DFT results

r²SCANh predicts that tetragonal Na₂Cd₄S₅ (I4̄, No. 82) has a calculated E_gap of 2.42 eV.